Calculated properties

Crystal; Symmetry; Case; Functional; Remark; Result
RhSi; Pnma, #62; freestanding 0.32 nm (001) film, 4 atomic planes, Si termination top and bottom, bulk-truncated d_12(Si–Rh) = 0.93 Å, 300 K, I ∥ [010]; RPBE on rescaled r²SCAN geometries; "not checked against measurements; the relaxation wasn't fully converged; functionals differ widely on its moments"; "ballistic conductance per width 4.39 G₀/nm; ballistic conductance per cross-sectional area 1.05 ×10¹⁵ S/m²; ratio to the bulk's ballistic conductance per area 2.89; ratio to the bulk's conductivity (at the same constant relaxation time) 2.04; share of the ballistic conductance in the majority spin channel 47 %"
aqueous-phase ligand substitution step [Co(H2O)6]²⁺ + CH5N ⇄ [Co(CH5N)(H2O)5]²⁺ + H2O; -; ligand, in any protonation state: methylamine; r²SCAN-D4/SMD//B3LYP-D4 with 12 explicit outer waters; "the same calculation in ωB97M-V/SMD missed its lab check; the method's mean absolute error on like measurements is 1.9 log units"; log10 of the binding constant at 25 °C 3.9
monolayer WSe2 on a polar monolayer of α-In2Se3-type Ga2Se3; -; 2×2 on √3×√3 cells, rotated by 30°, the polar layer strained to fit, the polar layer's dipole away from WSe2, which lies on its sixfold side; rev-vdW-DF2; not checked against measurements; "valence band maximum relative to the vacuum above -5.333 eV; conduction band minimum relative to the vacuum above -5.042 eV"
Ru-site Cu at the [1-10] symmetric tilt Σ3 (112) grain boundary in CsCl-type RuAl; -; most favorable segregation site, 1 solute per 0.87 nm²; r2SCAN; the host has moments that may be an artifact; "shortest Cu-Al distance from the solute 2.56 Å; shortest Cu-Ru distance from the solute 2.61 Å; Bader charge of the Cu solute -0.61 e; Voronoi volume of the Cu solute 13.8 Å³"
ZrN; Fm-3m, #225; ruthenium diffusing interstitially; r2SCAN; -; "Bader charge of Ru (at the transition state) -0.41 e; magnetic moment of Ru (at the transition state) 0.0 μB; relaxation volume (at the transition state) 24.3 Å³; shortest Ru-N distance (at the transition state) 1.99 Å; shortest Ru-Zr distance (at the transition state) 2.14 Å"
alpha-Al2O3; -; iridium incorporated on the aluminum sublattice (Ir_Al), uncharged defects at 1E20/cm3, mean over crystal directions; PBEsol (partly with r²SCAN force constants) + T-matrix and Boltzmann transport; the same calculation in r2SCAN missed its lab check; "lattice thermal conductivity at 200 K 36.0 W/(m K); lattice thermal conductivity at 400 K 18.5 W/(m K); lattice thermal conductivity at 600 K 13.0 W/(m K)"
In2Au4Rb; I4/mcm, #140; after r2SCAN structural relaxation; r²SCAN with spin–orbit coupling + Boltzmann transport with a constant mean free path; not checked against measurements; "transverse orbital magnetoresistance Δρ/ρ (averaged over three axes, with field times mean free path at 100 T nm) 8.1 %; transverse orbital magnetoresistance Δρ/ρ (averaged over three axes, with field times mean free path at 1000 T nm) 160 %; longitudinal orbital magnetoresistance Δρ/ρ (averaged over three axes, with field times mean free path at 100 T nm) 4.4 %; longitudinal orbital magnetoresistance Δρ/ρ (averaged over three axes, with field times mean free path at 1000 T nm) 56 %"
interstitial hydrogen in amorphous indium tin zinc oxide (In:Sn:Zn = 3:1:2); -; 145-atom model no. 1; DD-PBE0 + transition-state theory with r²SCAN prefactors; "a learned potential made the glass; the activation energy is too high, to judge by measurements"; "activation energy of the defect's diffusivity (charge +1, 100 to 400 °C) 1.15 eV; log10 of the diffusivity's Arrhenius prefactor in cm²/s (charge +1, 100 to 400 °C) -2.3"
the gas-phase ligand exchange CrO2Cl2 + Zn(C2H5)2 → CrO2(C2H5)Cl + Zn(C2H5)Cl; -; -; r²SCAN-D4//ωB97X-D3(BJ); not checked against measurements; activation enthalpy at 298 K (from separated reactants, singlet path) 2.2 kJ/mol
gas-phase ion-pair formation e⁻ + EtCOOH → CH3CHC(O)OH⁺ + H⁻ + e⁻; -; parent molecule: propionic acid; ωB97M-V//ωB97X-D3(BJ); not checked against measurements; thermochemical threshold energy at 0 K 11.61 eV
loss of one Br atom from adsorbed MoO2Br2 to the Mo(110) surface, leaving MoO2Br* and Br*, at a NH precoverage of 10.7 per nm²; -; cell cross-section 1.12 nm^2; optB88-vdW//rev-vdW-DF2; "the same calculation in rev-vdW-DF2 missed its lab check on clean surfaces' barriers; the layer rearranges into a higher form than its reference, and a lower one may exist; the barrier may be far too high, as the path may not begin at the reactant's lowest pose; the saddle has no imaginary mode on a rigid slab"; activation barrier from the adsorbed reactant 0.97 eV
reaction Al(CH3CH(CH2)CH3)2(CH3CH(CH3)O)* → Al(CH3CH(CH2)CH3)(CH3CH(CH3)O)* + CH3CH(CH2)CH3* on Al-terminated γ-TiAl(110); -; -; rev-vdW-DF2; this method puts whole depositions too far uphill; reaction energy (each species adsorbed separately) -0.13 eV
CH3CH(CH3)CH3* → CH3CH(CH2)CH3* + H* on Al/Rh-terminated RhAl(110); -; -; RPBE//rev-vdW-DF2; -; energy of the transition state relative to the gas-phase reactant 1.28 eV
Si-N cleavage by F⁻(aq) + NH4⁺(aq) in Si(OH)3-N(SiH3)2 (SiN cluster model); -; 3 extra explicit H2O, [preassociated etchant] = 1 M, associative mechanism; r²SCAN-D4/SMD//B3LYP-D4; this method missed its lab check; Gibbs energy of the product complex relative to the separated reactants (25 °C) -9.9 kJ/mol
clean silicon (100) surface with p(2×2) dimer buckling; -; "band of the rock of CH3 bonded to N (the 3rd highest in wavenumber of 3 such; 2 modes per cell) at the reacting site after the step SiMe3(NMe2) → SiMe3* + NMe2*, supercell cross-section 1.2 nm²"; r²SCAN+rVV10; "not checked against measurements; this method's intensities are noisy on Si and Ge, and weak ones by twofold or more; the product may have lower forms"; infrared intensity (per cell, field normal to the surface) 1.0 km/mol
second intermediate in the aqueous cleavage of the Si-O bond of Si(OH)3-OSi(OH)3 (a cluster model of SiO2) by H2O2 (keeping its O-O bond); -; "3 further explicit waters, etchant at 1 mol/L, associative path; at this point: adduct"; B3LYP-D4/C-PCM; -; Si-O distance (bond to the leaving group) 1.903 Å